Simulation summary

gas-phase dissociative electron attachment e⁻ + Mo(O)Me → MoMe + O⁻ / B2GP-PLYP-D3(BJ)//ωB97X-D3(BJ) (remark: not checked against measurements) / reaction threshold energy from thermochemistry at 0 K 4.86 eV
gas-phase dissociative electron attachment e⁻ + AlCl2(StBu) → AlCl(StBu)⁻ + Cl / B2GP-PLYP-D3(BJ)//ωB97X-D3(BJ) (remark: not checked against measurements) / reaction threshold energy from thermochemistry at 0 K 2.97 eV
gas-phase dissociative electron attachment e⁻ + MoCp2Cl2 → MoCp2Cl⁻ + Cl / r2SCAN-D4//ωB97X-D3(BJ) (remark: not checked against measurements) / reaction threshold energy from thermochemistry at 0 K 1.91 eV
electron-induced heterolytic cleavage of an isolated C2F4 molecule into CF2⁺ and CF2⁻ ions, parent molecule: tetrafluoroethylene / ωB97M-V//ωB97X-D3(BJ) (remark: not checked against measurements) / reaction threshold energy from thermochemistry at 0 K 14.04 eV
electron-impact ion-pair formation from gas-phase CHFClBr giving CHFBr⁺ and Cl⁻ / B2GP-PLYP-D3(BJ)//ωB97X-D3(BJ) (remark: not checked against measurements) / reaction threshold energy from thermochemistry at 0 K 8.12 eV
gas-phase dissociative ionization e⁻ + HfCl3(NHMe) → HfCl2(NHMe)⁺ + Cl + 2 e⁻ / r2SCAN-D4//ωB97X-D3(BJ) (remark: not checked against measurements) / reaction threshold energy from thermochemistry at 0 K 12.22 eV
gas-phase ion-pair formation e⁻ + AsH(NHMe)2 → As(NHMe)2⁺ + H⁻ + e⁻ / r2SCAN-D4//ωB97X-D3(BJ) (remark: not checked against measurements) / reaction threshold energy from thermochemistry at 0 K 8.02 eV
gas-phase dissociative ionization e⁻ + TiCpH2 → TiH2⁺ (rearranged) + Cp + 2 e⁻ / ωB97M-V//ωB97X-D3(BJ) (remark: not checked against measurements; unsure, as CCSD(T) disagrees) / reaction threshold energy from thermochemistry at 0 K 10.95 eV
the gas-phase dissociative ionization e⁻ + TiF2(OH)2 → TiF(OH)2⁺ + F + 2 e⁻ / CCSD(T)//ωB97X-D3(BJ) (remark: not checked against measurements) / reaction threshold energy from thermochemistry at 0 K 13.75 eV
dissociative electron attachment to gas-phase BiOCl yielding Cl⁻ and BiO / PBE0-D3(BJ)//ωB97X-D3(BJ) (remark: not checked against measurements) / reaction threshold energy from thermochemistry at 0 K -0.60 eV
gas-phase electron–MoOClBr collision process yielding the MoOBr⁺ fragment ion, a neutral Cl atom and 2 free electrons / CCSD(T)//ωB97X-D3(BJ) (remark: not checked against measurements; some of this molecule's thresholds have a large triples correction) / reaction threshold energy from thermochemistry at 0 K 12.59 eV
dissociative electron attachment to gas-phase AsOBr3 yielding O⁻ and AsBr3 / PBE0-D3(BJ)//ωB97X-D3(BJ) (remark: not checked against measurements) / reaction threshold energy from thermochemistry at 0 K 1.55 eV